amorphous oxide with a metal composition of In:Ga:Zn = 2:3:1, O atom (of a hydroxyl; neighbours Ga at 1.89 Å (which has 5 O), In at 2.10 Å (6 O), Zn at 2.27 Å (5 O); H at 0.990 Å; 0.99 Å from the defect) at interstitial H (charge +1; as a hydroxyl; nearest metals Ga at 2.4 Å, Ga at 2.5 Å, Ga at 2.6 Å, In at 2.8 Å and Zn at 2.8 Å) by r2SCAN (remark: such values missed their lab check; a learned potential made the glass) → ¹⁷O NMR quadrupolar coupling parameter C_Q -4.97 MHz, EFG asymmetry parameter η 0.63
amorphous Ga-Zn-O with Ga:Zn = 2:1, O atom (neighbours Ga at 1.83 Å (which has 3 O), Zn at 1.90 Å (4 O), Zn at 1.97 Å (4 O); 1.8 Å from the defect) at an O vacancy with one H 3.5 Å away (charge -1; as H on metal; the missing O was bonded to 2 Ga and 1 Zn; the metals nearest to the vacant site are Ga at 1.3 Å, Ga at 1.8 Å, Zn at 2.1 Å, Ga at 3.2 Å and Ga at 3.5 Å) by LAK on r2SCAN geometries (remark: such values missed their lab check; a learned potential made the glass; metals trap two of the electrons) → ¹⁷O NMR quadrupolar coupling parameter C_Q 3.39 MHz, EFG asymmetry parameter η 0.28
amorphous Ga-Zn-O with Ga:Zn = 5:1, O atom (of a hydroxyl; neighbours Ga at 1.89 Å (which has 4 O), Ga at 2.10 Å (6 O); H at 0.967 Å; 0.97 Å from the defect) at interstitial H (charge -1; as a hydroxyl; nearest metals Ga at 2.4 Å, Ga at 2.5 Å, Ga at 2.8 Å, Ga at 3.0 Å and Ga at 3.2 Å) by HSE06 on r2SCAN geometries (remark: such values missed their lab check; a learned potential made the glass; metals trap two of the electrons; includes a lasting rearrangement of the glass; the sign means little, as η is near 1) → ¹⁷O NMR quadrupolar coupling parameter C_Q 7.36 MHz, EFG asymmetry parameter η 0.79
amorphous InGaZnO4 quenched at 3 K/ps, O atom (bonded to 2 In and 1 Ga at 1.83 to 2.07 Å), undefected host, quenched structure no. 6 by LAK on r2SCAN geometries (remark: such values missed their lab check; a learned potential made the glass) → ¹⁷O NMR quadrupolar coupling parameter C_Q 4.91 MHz
amorphous oxide with a metal composition of In:Ga:Zn = 1:4:1, O atom (bonded to 1 In and 2 Ga; 2.39 Å from the defect) at an O vacancy holding one H (charge -1; as H on metal; the missing O was bonded to 2 Ga and 1 Zn; nearest metals Ga at 1.3 Å, Ga at 1.7 Å, Zn at 2.1 Å, Ga at 3.0 Å and Ga at 3.5 Å) by LAK on r2SCAN geometries (remark: such values missed their lab check; a learned potential made the glass; metals trap two of the electrons, and in HSE06 such forms are almost never as stable as charge +1) → ¹⁷O NMR quadrupolar coupling parameter C_Q 5.51 MHz
amorphous In-Zn-O with In:Zn = 5:1, O atom (bonded to 4 In; to 3 In without the defect; 3.34 Å from the defect) at an O vacancy (charge +2; the missing O was bonded to 3 In and 1 Zn; nearest metals Zn at 2.1 Å, In at 2.4 Å, In at 2.5 Å, In at 2.6 Å and In at 3.1 Å) by r2SCAN (remark: such values missed their lab check; a learned potential made the glass) → ¹⁷O NMR quadrupolar coupling parameter C_Q 1.87 MHz, EFG asymmetry parameter η 0.70
amorphous In-Zn-O with In:Zn = 1:1, O atom (bonded to 1 In and 3 Zn at 1.97 to 2.23 Å), undefected host, quenched structure no. 5 by r2SCAN with semicore states (remark: such values missed their lab check; a learned potential made the glass) → ¹⁷O NMR quadrupolar coupling parameter C_Q -1.77 MHz
amorphous oxide with a metal composition of In:Ga:Zn = 2:1:3, O atom (bonded to 2 In, 1 Ga and 1 Zn; 3.36 Å from the defect) at an O vacancy (charge 0; the missing O was bonded to 2 In and 1 Zn; nearest metals In at 2.0 Å, Zn at 2.3 Å, In at 2.6 Å, Zn at 2.6 Å and In at 3.0 Å) by r2SCAN (remark: such values missed their lab check; a learned potential made the glass; it may ionize in a larger cell) → ¹⁷O NMR quadrupolar coupling parameter C_Q -2.71 MHz, EFG asymmetry parameter η 0.89